* monoclinic Na2AgPdO4 (P2/m, no. 10): r2SCAN shifted to the HSE06 gap direct absorption at 589 nm 37 per μm, efficiency of an ideal solar cell 0.5 μm thick by direct absorption 22.2 %
* orthorhombic BaPtO2 (Cmcm, no. 63): r2SCAN shifted to the HSE06 gap direct absorption at 589 nm 5.0 per μm
* Ag3SbF12 (P-1): r2SCAN shifted to the HSE06 gap direct absorption at 589 nm 35 per μm
* tetragonal Al2Te5 (I4/m, no. 87): r2SCAN+rVV10 shifted to the HSE06 gap direct absorption at 589 nm 6.1 per μm
* triclinic NaAg2UCl8 (P-1, no. 2): r2SCAN+U shifted to the HSE06 gap direct absorption at 589 nm 6.3 per μm
* monoclinic RbNa3Cu2P2 (Pm, no. 6): r2SCAN shifted to the HSE06 gap direct absorption at 589 nm 16 per μm
* monoclinic CuTcBr6 (C2/m, no. 12): r2SCAN+rVV10 shifted to the HSE06 gap direct absorption at 589 nm 11 per μm
* monoclinic Y2OCl3 (C2/m, no. 12): r2SCAN+rVV10 shifted to the HSE06 gap direct absorption at 589 nm 18 per μm
* orthorhombic TcOF3 (P2_12_12_1, no. 19): r2SCAN shifted to the HSE06 gap direct absorption at 589 nm 38 per μm
* Ca2AgWO6 (P1): r2SCAN shifted to the HSE06 gap direct absorption at 589 nm 7.2 per μm, efficiency of an ideal solar cell 0.5 μm thick by direct absorption 23.5 %
* orthorhombic BaGeSe3 (Cmce, no. 64): r2SCAN+rVV10 shifted to the HSE06 gap direct absorption at 589 nm 6.1 per μm
* orthorhombic Sm2PuN4 (Pbam, no. 55): r2SCAN shifted to the HSE06 gap (remark: 4f levels left out) direct absorption at 589 nm 19 per μm